GGA-PBE run on Co4 Mn2 Mo1 P4 W1 (Pm) finished: net magnetization = 0.53 Bohr magnetons per atom
PBE0@PBE run on stannous oxide (Pmn21), two-dimensional structure, N = 2 layers finished: ionization potential = 6.13 eV [expt.: SnO (P4/nmm): ionisation energy 4.65 eV (film, p-type, measured in air, photoelectron spectroscopy in air)]